| Formula | Space group | System | Functional | Remark | Net moment [μB per atom] | measured |
|---|---|---|---|---|---|---|
| Mn2Fe5Co (11-20) surface | R3m | 4.8 Å thin film | DFT (PBEsol) | doubtful | 1.0 | - |
| PuAs | Fm-3m | - | r2SCAN-L | - | 2.5 | saturation moment per atom 0.335 μB |
| TbH2O2Cl | P21/m | (010) surface, 3.6 Å film | hybrid DFT (HSE06) | not the ground state | 1.0 | - |
| CeRhPb | P-62m | - | DFT (PBEsol) | - | 0.0 | - |
| IrNi4 | I4/m | - | DFT (PBEsol) | - | 0.3 | - |
| manganese ditelluride | Pa-3 | - | DFT (PBEsol) | - | 0.4 | - |
| Cr4Ga (100) surface | I4/m | 9.5 Å thin film | DFT (r2SCAN) | doubtful | 0.0 | - |
| MnVSb2O8 (100) surface | Cmmm | 9.7 Å thin film | DFT (PBEsol) | - | 0.3 | - |
| TiNb2Co4Ag | C2/m | - | DFT (r2SCAN) | - | 0.4 | - |
| SrCuCo2F8 | Cmmm | - | DFT (PBEsol) | - | 0.6 | - |
| chromium sulfide chloride | Pmmn | two-dimensional (2D) nanosheet, 1-layer-thick film | HLE17 | - | 1.0 | - |
| HfVS2Se2 | C2/m | two-dimensional (2D) nanosheet, 1-layer-thick film | MVS | - | 0.2 | - |
| CoAl5 (10-10) surface | P-3m1 | 12.1 Å thin film | HISS | - | 0.2 | - |
| ordered MgCo2As1.5P0.5 | Amm2 | - | DFT (PBEsol) | - | 0.2 | - |
| Ti5NbZn6 (001) surface | Immm | 17.8 Å thin film | DFT (PBEsol) | - | 0.0 | - |
| MoCo2 (10-10) surface | P63/mmc | 4.0 Å thin film | DFT (PBEsol) | - | 0.4 | - |